Calculated properties

formula & symmetry & theory & remark & result \\
\hline
Cs2NiGeBr6 & R3m & r2SCAN & - & ΔE$_{f}$ -1.24 eV per atom \\
VWC2 & R3m & r2SCAN & the magnetic order is undecided & net spin moment 0.03 Bohr magnetons per atom \\
orthorhombic B2 Li2 O5 Zn1 & C222₁, orthorhombic & r2SCAN & - & volumetric mass density 3.75 g/cm3; energy relative to the most stable decomposition products 37 meV atom⁻¹; cohesive energy (E$_{coh}$) 5.46 eV per atom \\
CsB$_{2}$F$_{7}$ & Pc & r²SCAN0 & - & ΔE$_{f}$ -3.25 eV per atom \\
Li$_{2}$HgB$_{2}$ & P$\bar{6}$m2 & PBE & - & volumetric mass density 5.99 g/cm3; energy relative to the most stable decomposition products 98 meV atom⁻¹; cohesive energy (E$_{coh}$) 3.38 eV per atom; electronic DOS g(E$_{F}$) 0.24 per eV per atom \\
La4O4Se3 & C2/m & r²SCAN+rVV10 & - & ΔE$_{f}$ -3.16 eV per atom \\
K3AlSb2O6 & P-3m1 & HSE06 & - & computed direct band gap 4.07 eV \\
Zr$_{2}$V$_{3}$Sb & P6$_{3}$/mmc & PBE & - & volumetric mass density 7.03 g/cm3; energy relative to the most stable decomposition products 72 meV atom⁻¹; cohesive energy (E$_{coh}$) 5.46 eV per atom; electronic DOS g(E$_{F}$) 0.89 per eV per atom \\
SrI$_{2}$ & Fm$\bar{3}$m & r2SCAN & - & shear modulus 8 GPa; elastic modulus (E) 20 GPa \\
MnCr$_{2}$O$_{6}$ & Pnnm & r2SCAN & - & ΔE$_{f}$ -2.12 eV per atom \\
RbFe2Se3 & Cmcm & r²SCAN+rVV10 & - & volumetric mass density 4.64 g/cm3; energy relative to the most stable decomposition products -37 meV atom⁻¹; cohesive energy (E$_{coh}$) 3.92 eV per atom \\
monoclinic LiFe(SO$_{4}$)$_{2}$ & - & r2SCAN & - & volumetric mass density 3.11 g/cm3; energy relative to the most stable decomposition products 11 meV atom⁻¹; cohesive energy (E$_{coh}$) 4.56 eV per atom \\
Rb$_{3}$BO$_{3}$ & P$\bar{1}$ & PBE & - & ΔE$_{f}$ -1.84 eV per atom \\
CsK$_{2}$H$_{3}$ & Immm & r²SCAN+rVV10 & - & volumetric mass density 2.27 g/cm3; energy relative to the most stable decomposition products 35 meV atom⁻¹; cohesive energy (E$_{coh}$) 1.87 eV per atom \\
RuO(PO$_{4}$) & P4/n & r2SCAN & - & volumetric mass density 4.75 g/cm3; cohesive energy (E$_{coh}$) 5.05 eV per atom \\
KSc$_{2}$F$_{7}$ & Cmmm & r2SCAN & - & bulk modulus K 83 GPa \\